{"formula": "monoclinic ZrTaTiWC4", "sg": "Cm", "xc": "TPSS", "remark": "doubtful: it includes the strain energy of another functional's geometry", "formation energy from the elements [eV/atom]": -0.69}